CdI2-type SiS2
functional: HSE06+D3(BJ)
calculated largest spacing between adjacent energy levels near the Fermi level: 2.313 eV
calculated gap between the highest occupied and lowest unoccupied levels: 2.313 eV

α-TiCr2, vanadium substitutional on Cr, on 1 of 16 sublattice sites
functional: r2SCAN+rVV10
D(E) averaged from about 0.4 eV below to about 0.4 eV above EF: 0.618 states/eV per atom

PdCu2In [P4/mmm, #123], Fe substitutional on Cu, on 1 of 16 sublattice sites
functional: PBEsol
ΔE_sub: 0.67 eV

HfPd6Zn5(010) slab [Cmmm, #65], t_film = 18.1 Å
functional: rev-vdW-DF2
calculated band gap Eg: 0.00 eV

Ag2SiSeTe2 [Cm], Sn substituting for Si, 1 in 6
functional: OFR2
calculated largest spacing between adjacent energy levels near the Fermi level: 0.273 eV
calculated gap between the highest occupied and lowest unoccupied levels: 0.273 eV

Pd4Au2Cu5 [C2/m], (100) surface, 19.2 Å film
functional: optB88-vdW
remark: doubtful
D(E) averaged from about 0.2 eV below to about 0.2 eV above EF: 0.310 states/eV per atom

TaNi6Zn [P-6m2, #187]
functional: r2SCAN
D(E) averaged from about 0.4 eV below to about 0.4 eV above EF: 0.829 states/eV per atom

MnFeSi2(100) slab [P21, #4], t_film = 4.4 Å
functional: r2SCAN
magnetic moment per atom: 1.20 μB/atom

SrLa4Se5(110) slab [I4/mmm, #139], t_film = 9.1 Å
functional: r2SCAN
surface energy γ: 0.53 J/m2

Ba3Au4Al4 [I-42m], neutral Al vacancy, 33-atom cell, from the pure elements
functional: PET-OMAD-S (machine-learned potential)
energy of formation: 1.02 eV

Mn2TiSe4 [Cm, #8]
functional: PBEsol
magnetic moment per atom: 0.87 μB/atom

ordered MgSe0.25Te0.75(11-20) slab [R3m, #160], t_film = 11.2 Å
functional: PET-MAD-S 1.6 (machine-learned potential)
surface energy γ: 0.38 J/m2

Sr3Mg2Cd2La [I4mm, #107]
functional: PBEsol
ΔEf: -0.18 eV atom⁻¹

Mn2PtNi5 [Pbam], neutral Pt-on-Mn antisite, 32-atom cell
functional: PBEsol
D(E) averaged from about 0.4 eV below to about 0.4 eV above EF: 1.168 states/eV per atom
spin polarization around the Fermi energy: 4.02 %
total magnetic moment per cell: 34.47 Bohr magnetons
highest spin moment of any atom: 3.218 Bohr magnetons

Zr3Fe2Au, (101) slab, ≈9-Å-thick layer with the outermost Fe substituted by Co, indices in the ordered crystal's lattice basis
functional: HSE06
calculated band gap Eg: 0.00 eV

La6AlSb2(10-10) slab [P-62m, #189], t_film = 14.7 Å
functional: HSE06
calculated band gap Eg: 0.00 eV